Computed values

crystal, space group, method, remark, mixing energy relative to Li2CdSiSe3Te and Li2CdSiS3Te in the Cm structure [meV atom⁻¹]
Li2CdSiSeS2Te, P1, HSE06 hybrid DFT, doubtful: it includes the strain energy of another functional's geometry, -2.258